DFT results

Q: What does r2SCAN meta-GGA give for Sc₂Cu₂P₃ in C2/m?
A: The net spin moment is 0.00 μ_B/atom.

Task: estimate the r2SCAN+rVV10 result for NaErTi₂O₆ in Pmc2₁ (remark: 4f moments left out).
Answer: net spin moment 0.00 μ_B/atom

Task: estimate the r2SCAN+rVV10 result for Zn₂AlO₂N in Cmc2₁.
Answer: net spin moment 0.00 μ_B/atom

Task: estimate the r2SCAN meta-GGA result for MgCdSi₂As₄ in I4̄.
Answer: net spin moment 0.00 μ_B/atom

Q: What does r2SCAN+rVV10 give for CuGa₃P₂Se₂ in Fmm2?
A: The net spin moment is 0.00 μ_B/atom.

Q: What does r2SCAN meta-GGA give for Ba₃OTe₂ in P4/nmm?
A: The net spin moment is 0.00 μ_B/atom.

Task: estimate the r2SCAN+rVV10 result for Cd₄ZnS₅ in Cmc2₁.
Answer: net spin moment 0.00 μ_B/atom

Task: estimate the r2SCAN+U result for SnV₂O₆ in C2/m.
Answer: net spin moment 0.00 μ_B/atom